DFT results

We ran rev-vdW-DF2 on SiHF3* → SiHF2* + F* on Si-terminated ZrSi2(021) (c < a < b) (remark: not checked against measurements) and found that its Δ_rE for separately adsorbed species is -0.74 eV.